DFT results

| crystal | symmetry | case | method | remark | result |
|---|---|---|---|---|---|
| Ce2ThO6 | P-3m1, trigonal | - | r²SCAN | - | density ρ 8.11 g/cm^3; decomposition energy (negative if stable) 7 meV per atom; cohesive energy 7.31 eV per atom |
| Li2PtSi3 | P6_3/mmc, hexagonal | - | BEEF-vdW | - | ΔHf -0.4 eV per atom |
| TiNbPt8 | Amm2 | - | r²SCAN | - | ΔHf -0.7 eV per atom |
| LiSiBO4 | C2221 | - | r²SCAN, of the electrons alone, at long wavelengths | - | optical refractive index 1.614; Δn 0.010 |
| SnO with 10^19.1 sodium dopant atoms per cubic centimetre, synthesized at 700 °C with the anion share set to 1 | - | - | VASP (PBEsol with hybrid band edges) | - | log₁₀ of the free-hole density nh in cm⁻³ 18.95; decimal logarithm of the compensation charge density in cm⁻³ 15.65; μ − μ_sat -0.0766 eV |
| bütschliite K2Ca(CO3)2 | - | (0001) surface plane | r²SCAN+rVV10 | - | semilocal ionization energy 4.20 eV; E_vac − E_CBM (semilocal DFT) -0.90 eV |
| Mg7Ga4B12 | R3m, rhombohedral | nonmagnetic calculation | r²SCAN | - | mean atomic volume 11 Å³ per atom |
| LiCu2P2 | I4/mmm, tetragonal | (103) surface plane | r²SCAN+rVV10 | - | specific surface energy 1.0 J/m2 |
| MnCu3Be4 | Im-3m | - | r²SCAN | - | net magnetization 0.0 μB/atom |
| 2H-SnS2 | P-3m1 | - | optB88-vdW | - | net magnetization 0.0 μB/atom |
| Ba3ClF5 | R3m | element: F, temperature: 800, vacancies: 0 | PET-MAD corrected by r²SCAN, by classical dynamics | - | log Dtr (or upper bound) for F in the ideal lattice from DFT-corrected MLIP MD at T = 800 K -5.46 cm²/s; log₁₀ of the 800 K F ionic conductivity σ (defect-free lattice, may be an upper limit) -0.41 log₁₀ of S/cm; activation energy for F diffusion in the perfect crystal from MD with a DFT-corrected potential 0.34 eV |
| LiAl2PN4 | I-42m | - | r²SCAN | - | mean atomic volume 10 Å³ per atom |
| silver sulfobromide (Ag3SBr) | R32, rhombohedral | - | r²SCAN | - | ΔHf -0.2 eV per atom |
| LuBiO4 | P4/nbm, tetragonal | - | HSE06 | - | theoretical bandgap 2.1 eV |
| Pb6BeI14 | R3, rhombohedral | - | r²SCAN, of the electrons alone, at long wavelengths | - | optical refractive index 2.270; Δn 0.251 |
| La5SbAs4 | P4/nmm, tetragonal | - | r²SCAN+rVV10 | - | ΔHf -1.8 eV per atom |
| HfNF | Fmmm, orthorhombic | - | r²SCAN+rVV10 | - | density ρ 8.85 g/cm^3; decomposition energy (negative if stable) 15 meV per atom; cohesive energy 7.01 eV per atom |
| sodium aluminum tetrafluoride (NaAlF4) | Cmcm, orthorhombic | - | r²SCAN | - | theoretical bandgap 7.7 eV |
| LaPtGe | Pmmn, orthorhombic | (021) surface plane | r²SCAN | - | E_vac − EF 2.7 eV |
| ThPa3 | Pm-3m, cubic | (111) surface plane | PBE | - | specific surface energy 1.4 J/m2 |
| ErCuSb2 | P4/nmm, tetragonal | (001) surface plane | learned potential, on a structure that it relaxed and DFT didn't | - | H adsorption energy from a machine-learned potential (structure relaxed with the same potential) 0.14 eV; CH3 adsorption energy from relaxation with a machine-learned potential 0.50 eV; adsorption energy difference E_ads(H) − E_ads(CH3) from MLIP relaxations -0.35 eV |
| thortveitite-type zinc diphosphate | - | - | HSE06 | - | theoretical bandgap 5.9 eV |
| Li2HfI6 | R-3, rhombohedral | tellurium atom occupying an iodine lattice site | r²SCAN+rVV10, against HSE06's band edges | - | donor energy level below the bottom of the conduction band 2.21 eV; EA − EV 1.24 eV; ionization energy of the deepest defect level, measured from the nearer band edge 1.24 eV |
| PdTh2N2 | I4/mmm | (105) surface | r²SCAN | may be polar | specific surface energy 1.0 J/m2 |